Simulation summary

| Compound | Space group | System | Method | Remark | Volume [Å³ per atom] |
|---|---|---|---|---|---|
| Ag4TeO4S | P213 | - | DFT (PBEsol) | - | 16.1 |
| ScCuSO | R3m | - | MACE-MPA-0 (machine-learned potential) | - | 16.9 |
| Ti2MnFePd2Al2 | P-4m2 | - | MACE-MPA-0 (machine-learned potential) | - | 13.8 |
| Mg4CdBeS6 | P2/m | - | SCAN | - | 17.5 |
| La2YScO6 | P-6m2 | -2% [0001] uniaxial strain | hybrid DFT (HSE06) | - | 19.3 |
| WCo | Pm-3m | - | DFT (LDA) | not the ground state; doubtful | 12.6 |
| Ru3CoCu6Al2 | Cm | +4.5% [010] uniaxial strain | PET-OMat-S (machine-learned potential) | - | 12.7 |
| SrNiPdSi | R3m | - | SevenNet-l3i5 (machine-learned potential) | - | 20.1 |